DFT results

We ran DFT-r2SCAN on Hf₀.₅Zr₀.₅O₂ (polar orthorhombic, No. 29) doped with Gd on 6.25% of cation sites and F on 3.12% of anion sites (stress-free boundary conditions, one quasirandom Hf₁₅Zr₁₅Gd₂O₆₂F₂ simulation cell, whole-cell polarization switching that swaps polar and spacer layers) (remark: the same calculation in r2SCAN+rVV10 missed its lab check; real films switch at far lower fields) and found that its intrinsic switching field from the maximum slope of the energy path, forward is 13.0 MV/cm and its intrinsic coercive field from the maximum slope of the switching path, backward is 8.2 MV/cm.
When polar orthorhombic (Pca21) ZrO2 with Fe on 12.5% of the cation sites and compensating vacancies on 3.12% of the O sites (stress-free, one quasi-random Zr28Fe4O62 cell, uniform polarization reversal with oxygen crossing the cation planes, through Pbcm) is calculated with DFT-PBEsol (remark: the same calculation in r2SCAN+rVV10 missed its lab check; includes an atom's hop to another site; an electronic state is unsure; real films switch at far lower fields), the intrinsic switching field from the maximum slope of the energy path, forward is 13.7 MV/cm and the intrinsic coercive field from the maximum slope of the switching path, backward is 11.6 MV/cm.
We ran DFT-PBEsol on polar orthorhombic (Pca21) ZrO2 with Ce on 6.25% of the cation sites ((111) film at -1% biaxial strain, one quasi-random Zr30Ce2O64 cell, uniform polarization reversal with oxygen crossing the cation planes, through Pbcm) (remark: the same calculation in r2SCAN+rVV10 missed its lab check; real films switch at far lower fields) and found that its intrinsic switching field from the maximum slope of the energy path, forward is 13.9 MV/cm and its intrinsic coercive field from the maximum slope of the switching path, backward is 13.6 MV/cm.
When polar orthorhombic (Pca21) HfO₂ with Sn on 3.12% of the cation sites (stress-free boundary conditions, one quasirandom Hf₃₁SnO₆₄ simulation cell, whole-cell polarization switching that swaps polar and spacer layers) is calculated with DFT-r2SCAN (remark: the same calculation in r2SCAN+rVV10 missed its lab check; real films switch at far lower fields), the intrinsic switching field from the maximum slope of the energy path, forward is 18.7 MV/cm and the intrinsic coercive field from the maximum slope of the switching path, backward is 18.8 MV/cm.
When polar orthorhombic HfO₂ (space group Pca2_1) with 6.25% of the cations replaced by Sc and 6.25% by Nb (zero stress, one Hf₂₈Sc₂Nb₂O₆₄ SQS supercell, coherent switching path through the t-phase) is calculated with DFT-PBEsol (remark: the same calculation in r2SCAN+rVV10 missed its lab check; real films switch at far lower fields), the intrinsic switching field from the maximum slope of the energy path, forward is 17.9 MV/cm and the intrinsic coercive field from the maximum slope of the switching path, backward is 18.1 MV/cm.
We ran DFT (LDA) on polar o-ZrO₂ with 6.25% of the cations replaced by Sc and 1.56% of the O sites left vacant as compensation ((111) layer under equibiaxial strain of +1%, one Zr₃₀Sc₂O₆₃ special quasi-random cell, domain-wall-free polarization reversal through the tetragonal phase) (remark: the same calculation in r2SCAN+rVV10 missed its lab check; real films switch at far lower fields) and found that its intrinsic switching field from the maximum slope of the energy path, forward is 7.2 MV/cm and its intrinsic coercive field from the maximum slope of the switching path, backward is 7.0 MV/cm.
We ran DFT (LDA) on polar o-Hf₀.₅Zr₀.₅O₂ with 6.25% of the cations replaced by Gd and 1.56% of the O sites left vacant as compensation (biaxially strained (-3%) (001) film, single Hf₁₅Zr₁₅Gd₂O₆₃ SQS, coherent polarization reversal by exchange of the polar and nonpolar spacer layers) (remark: the same calculation in r2SCAN+rVV10 missed its lab check; real films switch at far lower fields) and found that its intrinsic switching field from the maximum slope of the energy path, forward is 10.3 MV/cm and its intrinsic coercive field from the maximum slope of the switching path, backward is 7.8 MV/cm.
We ran DFT-PBEsol on W-substituted orthorhombic Pca2_1 HfO₂ (W on 6.25% of cation sites) compensated by vacancies on 3.12% of cation sites (stress-free boundary conditions, one quasirandom Hf₂₉W₂O₆₄ simulation cell, whole-cell polarization switching that swaps polar and spacer layers) (remark: the same calculation in r2SCAN+rVV10 missed its lab check; real films switch at far lower fields) and found that its intrinsic switching field from the maximum slope of the energy path, forward is 13.1 MV/cm and its intrinsic coercive field from the maximum slope of the switching path, backward is 12.2 MV/cm.
We ran DFT-r2SCAN on ZrO₂ (Pca2₁) ((111) film, ε_biax = -2%, homogeneous ferroelectric switching, oxygen-crossing path, Pbcm intermediate structure) (remark: the same calculation in r2SCAN+rVV10 missed its lab check; real films switch at far lower fields) and found that its intrinsic switching field from the maximum slope of the energy path, forward is 13.6 MV/cm and its intrinsic coercive field from the maximum slope of the switching path, backward is 13.6 MV/cm.
We ran DFT (LDA) on polar orthorhombic (Pca21) ZrO₂ with Ge on 6.25% of the cation sites (zero stress, one Zr₃₀Ge₂O₆₄ SQS supercell, coherent switching path through the t-phase) (remark: the same calculation in r2SCAN+rVV10 missed its lab check; real films switch at far lower fields) and found that its intrinsic switching field from the maximum slope of the energy path, forward is 12.8 MV/cm and its intrinsic coercive field from the maximum slope of the switching path, backward is 11.1 MV/cm.
We ran DFT-r2SCAN on polar orthorhombic (Pca21) HfO2 (stress-free, uniform polarization reversal with the polar and spacer layers swapping roles) (remark: the same calculation in r2SCAN+rVV10 missed its lab check; another path to the same state is lower; real films switch at far lower fields) and found that its intrinsic switching field from the maximum slope of the energy path, forward is 19.3 MV/cm and its intrinsic coercive field from the maximum slope of the switching path, backward is 18.7 MV/cm.
When polar orthorhombic (Pca21) ZrO2 with Mg on 3.12% of the cation sites and compensating vacancies on 1.56% of the O sites ((001) film at +1% biaxial strain, one quasi-random Zr31MgO63 cell, uniform polarization reversal with oxygen crossing the cation planes, through Pbcm) is calculated with DFT (LDA) (remark: the same calculation in r2SCAN+rVV10 missed its lab check; real films switch at far lower fields), the intrinsic switching field from the maximum slope of the energy path, forward is 14.1 MV/cm and the intrinsic coercive field from the maximum slope of the switching path, backward is 14.1 MV/cm.
We ran r2SCAN+rVV10 on Al,Ce-codoped polar orthorhombic (Pca2_1) HfO₂ with Al on 12.5% and Ce on 6.25% of the cation sites and compensating vacancies on 3.12% of the O sites (stress-free boundary conditions, one quasirandom Hf₂₆Al₄Ce₂O₆₂ simulation cell, whole-cell polarization switching that swaps polar and spacer layers) (remark: this method missed its lab check; real films switch at far lower fields) and found that its intrinsic switching field from the maximum slope of the energy path, forward is 8.5 MV/cm and its intrinsic coercive field from the maximum slope of the switching path, backward is 4.3 MV/cm.
We ran r2SCAN+rVV10 on polar o-HfO₂ with 3.12% of the cations replaced by Sr and 1.56% of the O sites left vacant as compensation ((111)-oriented film at +2% epitaxial strain, biaxial, one Hf₃₁SrO₆₃ special quasirandom structure, uniform switching through the Pbcm phase, oxygen ions passing through the cation planes) (remark: this method missed its lab check; real films switch at far lower fields) and found that its intrinsic switching field from the maximum slope of the energy path, forward is 19.7 MV/cm and its intrinsic coercive field from the maximum slope of the switching path, backward is 17.6 MV/cm.
We ran r2SCAN+rVV10 on wurtzite AlN with 4.17% Zn and 4.17% Si on the cation sublattice (stress-free, single Al₄₄Zn₂Si₂N₄₈ special quasirandom structure, collective polarization reversal through the hexagonal-BN-like intermediate) (remark: this method missed its lab check; real films switch at far lower fields) and found that its intrinsic switching field from the maximum slope of the energy path, forward is 33.8 MV/cm and its intrinsic coercive field from the maximum slope of the switching path, backward is 34.1 MV/cm.
When Hf₀.₅Zr₀.₅O₂ (Pca2₁) ((111) layer under equibiaxial strain of -1%, one Hf₁₆Zr₁₆O₆₄ special quasi-random cell, domain-wall-free polarization reversal through the tetragonal phase) is calculated with DFT (LDA) (remark: the same calculation in r2SCAN+rVV10 missed its lab check; real films switch at far lower fields), the intrinsic switching field from the maximum slope of the energy path, forward is 14.2 MV/cm and the intrinsic coercive field from the maximum slope of the switching path, backward is 14.8 MV/cm.
When polar orthorhombic (Pca21) Hf0.5Zr0.5O2 with Y on 6.25% of the cation sites and compensating vacancies on 1.56% of the O sites ((111) film at -3% biaxial strain, one quasi-random Hf15Zr15Y2O63 cell, uniform polarization reversal with oxygen crossing the cation planes, through Pbcm) is calculated with DFT-PBEsol (remark: the same calculation in r2SCAN+rVV10 missed its lab check; real films switch at far lower fields), the intrinsic switching field from the maximum slope of the energy path, forward is 14.5 MV/cm and the intrinsic coercive field from the maximum slope of the switching path, backward is 14.0 MV/cm.
When wurtzite GaN with 25% Mg and 25% Ti on the cation sublattice (stress-free, single Ga₂₄Mg₁₂Ti₁₂N₄₈ special quasirandom structure, collective polarization reversal through the hexagonal-BN-like intermediate) is calculated with r2SCAN+rVV10 (remark: this method missed its lab check; real films switch at far lower fields), the intrinsic switching field from the maximum slope of the energy path, forward is 17.0 MV/cm and the intrinsic coercive field from the maximum slope of the switching path, backward is 14.9 MV/cm.
When polar orthorhombic (Pca21) Hf₀.₅Zr₀.₅O₂ with Sn on 6.25% of the cation sites (unstressed, one Hf₁₅Zr₁₅Sn₂O₆₄ SQS, uniform polarization inversion, SA-type oxygen displacement across the cation planes, Pbcm structure on the path) is calculated with DFT (LDA) (remark: the same calculation in r2SCAN+rVV10 missed its lab check; real films switch at far lower fields), the intrinsic switching field from the maximum slope of the energy path, forward is 15.8 MV/cm and the intrinsic coercive field from the maximum slope of the switching path, backward is 15.8 MV/cm.
When wz-AlN with a cation-site Gd concentration of 41.7% (stress-free, single Al₂₈Gd₂₀N₄₈ special quasirandom structure, collective polarization reversal through the hexagonal-BN-like intermediate) is calculated with DFT-PBEsol (remark: the same calculation in r2SCAN+rVV10 missed its lab check; real films switch at far lower fields), the intrinsic switching field from the maximum slope of the energy path, forward is 16.6 MV/cm and the intrinsic coercive field from the maximum slope of the switching path, backward is 19.5 MV/cm.
When polar o-ZrO₂ with 6.25% of the cations replaced by Y and 1.56% of the O sites left vacant as compensation ((001) layer under equibiaxial strain of +1%, one Zr₃₀Y₂O₆₃ special quasi-random cell, domain-wall-free polarization reversal through the tetragonal phase) is calculated with r2SCAN+rVV10 (remark: this method missed its lab check; the tetragonal structure is no minimum here, so the path may pass by others; real films switch at far lower fields), the intrinsic switching field from the maximum slope of the energy path, forward is 7.7 MV/cm and the intrinsic coercive field from the maximum slope of the switching path, backward is 6.2 MV/cm.
We ran r2SCAN+rVV10 on wurtzite AlN with 4.17% Ca and 4.17% Zr on the cation sublattice (stress-free, single Al₄₄Ca₂Zr₂N₄₈ special quasirandom structure, collective polarization reversal through the hexagonal-BN-like intermediate) (remark: this method missed its lab check; real films switch at far lower fields) and found that its intrinsic switching field from the maximum slope of the energy path, forward is 27.1 MV/cm and its intrinsic coercive field from the maximum slope of the switching path, backward is 27.0 MV/cm.
We ran r2SCAN+rVV10 on polar o-ZrO₂ with 6.25% of the cations replaced by Gd and 1.56% of the O sites left vacant as compensation (biaxially strained (0%) (001) film, single Zr₃₀Gd₂O₆₃ SQS, coherent polarization reversal by exchange of the polar and nonpolar spacer layers) (remark: this method missed its lab check; real films switch at far lower fields) and found that its intrinsic switching field from the maximum slope of the energy path, forward is 5.2 MV/cm and its intrinsic coercive field from the maximum slope of the switching path, backward is 5.3 MV/cm.
When polar o-HfO₂ with 3.12% of the cations replaced by Ba and 1.56% of the O sites left vacant as compensation ((111)-oriented film at +1% epitaxial strain, biaxial, one Hf₃₁BaO₆₃ special quasirandom structure, uniform switching through the Pbcm phase, oxygen ions passing through the cation planes) is calculated with DFT-PBEsol (remark: the same calculation in r2SCAN+rVV10 missed its lab check; real films switch at far lower fields), the intrinsic switching field from the maximum slope of the energy path, forward is 20.0 MV/cm and the intrinsic coercive field from the maximum slope of the switching path, backward is 18.0 MV/cm.
When wurtzite GaN doped with Si (12.5% of cation sites), charge-compensated by cation vacancies (4.17% of cation sites) (stress-free, single Ga₄₀Si₆N₄₈ special quasirandom structure, collective polarization reversal through the hexagonal-BN-like intermediate) is calculated with DFT-r2SCAN (remark: the same calculation in r2SCAN+rVV10 missed its lab check; real films switch at far lower fields), the intrinsic switching field from the maximum slope of the energy path, forward is 39.1 MV/cm and the intrinsic coercive field from the maximum slope of the switching path, backward is 37.9 MV/cm.
We ran DFT (LDA) on polar orthorhombic (Pca21) HfO₂ with Ti on 6.25% of the cation sites (biaxially strained (0%) (111) film, single Hf₃₀Ti₂O₆₄ SQS, coherent polarization reversal by exchange of the polar and nonpolar spacer layers) (remark: the same calculation in r2SCAN+rVV10 missed its lab check; real films switch at far lower fields) and found that its intrinsic switching field from the maximum slope of the energy path, forward is 14.6 MV/cm and its intrinsic coercive field from the maximum slope of the switching path, backward is 14.6 MV/cm.
We ran DFT-PBEsol on wurtzite GaN with Sc on 25% of the cation sites, with the dopants filling whole columns along c (stress-free, Ga36Sc12N48 cell, uniform polarization reversal through the layered hexagonal structure) (remark: the same calculation in r2SCAN+rVV10 missed its lab check; real films switch at far lower fields) and found that its intrinsic switching field from the maximum slope of the energy path, forward is 27.0 MV/cm and its intrinsic coercive field from the maximum slope of the switching path, backward is 27.1 MV/cm.
When wz-AlN with a cation-site In concentration of 16.7% ((0001) film, +2% biaxial strain, Al₄₀In₈N₄₈ SQS cell, homogeneous polarization switching via the h-BN-like structure) is calculated with r2SCAN+rVV10 (remark: this method missed its lab check; real films switch at far lower fields), the intrinsic switching field from the maximum slope of the energy path, forward is 32.2 MV/cm and the intrinsic coercive field from the maximum slope of the switching path, backward is 32.0 MV/cm.
We ran r2SCAN+rVV10 on wz-Al₀.₈₃Sc₀.₁₇N with a cation-site In concentration of 12.5% (stress-free, single Al₃₄Sc₈In₆N₄₈ special quasirandom structure, collective polarization reversal through the hexagonal-BN-like intermediate) (remark: this method missed its lab check; real films switch at far lower fields) and found that its intrinsic switching field from the maximum slope of the energy path, forward is 23.5 MV/cm and its intrinsic coercive field from the maximum slope of the switching path, backward is 23.8 MV/cm.
When polar orthorhombic (Pca21) ZrO2 with Ti on 6.25% of the cation sites ((111) film at +2% biaxial strain, one quasi-random Zr30Ti2O64 cell, uniform polarization reversal through the tetragonal structure) is calculated with DFT (LDA) (remark: the same calculation in r2SCAN+rVV10 missed its lab check; real films switch at far lower fields), the intrinsic switching field from the maximum slope of the energy path, forward is 8.6 MV/cm and the intrinsic coercive field from the maximum slope of the switching path, backward is 8.9 MV/cm.
When polar orthorhombic Hf₀.₅Zr₀.₅O₂ (space group Pca2_1) with 12.5% of the cations replaced by In and 12.5% by Nb (stress-free boundary conditions, one quasirandom Hf₁₂Zr₁₂In₄Nb₄O₆₄ simulation cell, whole-cell polarization switching that swaps polar and spacer layers) is calculated with DFT-PBEsol (remark: the same calculation in r2SCAN+rVV10 missed its lab check; another path to the same state is lower; real films switch at far lower fields), the intrinsic switching field from the maximum slope of the energy path, forward is 10.4 MV/cm and the intrinsic coercive field from the maximum slope of the switching path, backward is 11.0 MV/cm.
We ran DFT-PBEsol on wurtzite GaN with 8.33% Zn and 8.33% Ti on the cation sublattice (stress-free, single Ga₄₀Zn₄Ti₄N₄₈ special quasirandom structure, collective polarization reversal through the hexagonal-BN-like intermediate) (remark: the same calculation in r2SCAN+rVV10 missed its lab check; real films switch at far lower fields) and found that its intrinsic switching field from the maximum slope of the energy path, forward is 31.2 MV/cm and its intrinsic coercive field from the maximum slope of the switching path, backward is 30.1 MV/cm.